Formula, Space group, Functional, Result
PtPb₃S₄, #65, DFT-PBEsol, V/N 23.8 A^3/atom
Sn₂GeO₃, #187, DFT-PBE, calculated energy band gap 0.00 eV
Ag₃NbO₄, #15, DFT (LDA), calculated energy band gap 1.06 eV
Ba₂Zr₂Ge₃O₁₂, #148, DFT-PBEsol, density ρ 6.258 g/cm³; average nearest-neighbour interatomic distance 1.972 Å; unit-cell edge length a 5.339 Å; cell parameter along the c axis 27.96 Å; average distance from the Ge site to its first coordination shell 1.882 Å